{"formula": "orthorhombic BiPS₄", "sg": "Ibca", "case": "Sn_{Bi} center, atomic position 8e: 0, 0.25, 0.11", "xc": "HSE", "transition level above valence band (+1/-1) [eV]": 1.06, "transition level below conduction band (+1/-1) [eV]": 1.22}
{"formula": "monoclinic WRb₂Br₆(110)", "sg": "C2/m", "case": "terminated by RbBr₃ over W, from the bulk band edges", "xc": "r2SCAN+U+rVV10", "ionization potential [eV]": 6.0}